Formula & Space group & Method & Result \\
\hline
sodium terbium erbium telluride (Na$_{3}$TbEr$_{2}$Te$_{6}$) & C2/m, no. 12 & r2SCAN+rVV10 shifted to the HSE06 gap & n(589 nm, E ⊥ ab) 2.72; refractive index at 589 nm for light polarized along b 3.02; refractive index n$_{a}$ at 589 nm 3.02 \\
praseodymium copper selenide (PrCuSe$_{2}$) & P2$_{1}$/c, no. 14 & r2SCAN shifted to the HSE06 gap & index of refraction at 24° to the a-axis for a wavelength of 589 nm 3.23; index of refraction at 589 nm for light polarized 17° from the c-axis 3.46; refractive index at 589 nm for light polarized along b 3.57 \\
VOF3 & P41 & r2SCAN shifted to the HSE06 gap & ordinary index n$_{o}$ at 589 nm (E ⊥ c) 1.82; refractive index along the c axis at 589 nm 1.81 \\
C$_{16}$H$_{14}$Br$_{2}$N$_{2}$O$_{2}$ & P2$_{1}$/c, no. 14 & r2SCAN+rVV10 shifted to the HSE06 gap & index of refraction at 589 nm for light polarized 33° from the c-axis 1.66; refractive index at 589 nm for light polarized along b 1.81; index of refraction at 40° to the a-axis for a wavelength of 589 nm 2.08 \\
barium bismuth oxide (Ba$_{4}$Bi$_{2}$O) & I4mm, no. 107 & r2SCAN+rVV10 shifted to the HSE06 gap & ordinary index n$_{o}$ at 589 nm (E ⊥ c) 3.50; refractive index along the c axis at 589 nm 3.98 \\
radium cerium oxide (RaCeO$_{3}$) & Imma, no. 74 & r2SCAN shifted to the HSE06 gap with spin–orbit coupling & refractive index n$_{a}$ at 589 nm 2.12; refractive index at 589 nm for light polarized along b 2.12; refractive index along the c axis at 589 nm 2.13 \\
Na$_{2}$TlSbCl$_{6}$ & R3, no. 146 & r2SCAN shifted to the HSE06 gap with spin–orbit coupling & ordinary index n$_{o}$ at 589 nm (E ⊥ c) 2.02; refractive index along the c axis at 589 nm 2.00 \\
lead cadmium sulfide (Pb$_{2}$CdS$_{3}$) & Imm2, no. 44 & r2SCAN+rVV10 shifted to the HSE06 gap & refractive index n$_{a}$ at 589 nm 3.92; refractive index at 589 nm for light polarized along b 3.82; refractive index along the c axis at 589 nm 3.92 \\
AcTiO$_{3}$Cl & C2/m, no. 12 & r2SCAN shifted to the HSE06 gap & refractive index at 589 nm for light polarized along b 1.99; index of refraction at 589 nm for light polarized 52° from the c-axis 2.01; index of refraction at 36° to the a-axis for a wavelength of 589 nm 2.05 \\
silver zinc tungsten oxide (AgZn$_{2}$WO$_{6}$) & C2/m, no. 12 & r2SCAN shifted to the HSE06 gap & refractive index at 589 nm nearly normal to the ac plane 1.77; index of refraction at 589 nm for light polarized 43° from the c-axis 1.77; index of refraction at 14° to the a-axis for a wavelength of 589 nm 2.52 \\
V$_{6}$O$_{5}$F$_{19}$ & Cm, no. 8 & r2SCAN+U+rVV10 shifted to the HSE06 gap & index of refraction at 589 nm for light polarized 38° from the c-axis 1.84; refractive index at 589 nm for light polarized along b 1.90; index of refraction at 37° to the a-axis for a wavelength of 589 nm 1.93 \\
Cs$_{2}$Ge$_{3}$Cl$_{8}$ & C2/m, no. 12 & r2SCAN+rVV10 shifted to the HSE06 gap & index of refraction at 4° to the a-axis for a wavelength of 589 nm 1.98; refractive index at 589 nm for light polarized along b 1.98; refractive index at 589 nm for light polarized nearly perpendicular to the ab plane 2.04 \\